Computed values

SCAN predicts that RhAgNiAl5 (P3m1) (at 2 GPa) has a density of states N(E) averaged over approximately E_F ± 0.2 eV of 0.221 states/eV per atom.
HSE12s gives tetragonal Ga₂Al₄IrCe (P4/mmm, no. 123) (lattice fixed to that of CeIrAl₄Si₂) (remark: doubtful: a missing or small moment may come from starting with too little spin, or none) a density of states N(E) averaged over approximately E_F ± 0.2 eV of 0.369 states/eV per atom.
r²SCAN+rVV10 gives ZrTe (P-6m2) a density of states N(E) averaged over approximately E_F ± 0.2 eV of 0.143 states/eV per atom.
optB88-vdW gives tetragonal SnPd₅Ge (P4/mmm, no. 123) a density of states N(E) averaged over approximately E_F ± 0.2 eV of 0.176 states/eV per atom.
DFT-PBEsol gives hexagonal GaScHf₄N₂ (P6̄m2, no. 187) (uniaxial [11̄00] strain of +2%, laterally clamped) a density of states N(E) averaged over approximately E_F ± 0.2 eV of 0.560 states/eV per atom, an E_strained − E_unstrained of 5.313 meV atom⁻¹ and a uniaxial stress (+ tensile, − compressive) of 5.296 GPa.
DFT-r2SCAN predicts that cubic AuFe₄Mo (F4̄3m, no. 216) (under biaxial strain of -1% in the (001) plane) (remark: doubtful) has a density of states N(E) averaged over approximately E_F ± 0.2 eV of 0.721 states/eV per atom, a spin polarisation near the Fermi level of -21.33 %, a maximum site-projected spin moment of 2.506 Bohr magnetons, an E_strained − E_unstrained of 2.356 meV atom⁻¹ and a mean in-plane stress σ_∥ (positive = tensile) of -2.760 GPa.
optPBE-vdW gives tetragonal In₂CaSb (P4/mmm, no. 123) a density of states N(E) averaged over approximately E_F ± 0.2 eV of 0.418 states/eV per atom.
revTPSS gives trigonal SnCd₂Se₃ (P3̄m1, no. 164) a density of states N(E) averaged over approximately E_F ± 0.2 eV of 0.093 states/eV per atom.